First-principles data

r2SCAN run on amorphous indium gallium oxide with an atomic In:Ga ratio of 1:5, Ga atom (bonded to 5 O; 3.07 Å from the defect) at interstitial H (charge -1; as a hydroxyl; nearest metals Ga at 2.2 Å, In at 2.6 Å, Ga at 2.8 Å, Ga at 2.8 Å and Ga at 3.1 Å) (remark: not checked against measurements; a learned potential made the glass; metals trap two of the electrons, and in HSE06 such forms are almost never as stable as charge +1; includes a lasting rearrangement of the glass; without the cell's charged background, about 0.2 eV higher per unit of positive charge; with the core hole its sign may differ) finished: initial-state Ga 1s binding-energy shift (relative to its element's mean in the defect-free film) = -0.40 eV, initial-state Ga 1s binding-energy shift (relative to the same atom without the defect) = -0.20 eV